Computed values

When MgMoPt (F-43m) is calculated with PBE, the volume per atom is 19 Å3/atom.